Task: estimate the r²SCAN result for an O atom (bonded to 3 In and 1 Zn at 1.97 to 2.27 Å) in low-density amorphous structure of InGaZnO₄ at 5.53 grams per cubic centimetre (defect-free quenched configuration #3) (remark: such values missed their lab check; a learned potential made the glass).
Answer: oxygen-17 quadrupolar coupling C_Q 1.41 MHz and EFG asymmetry parameter η 0.86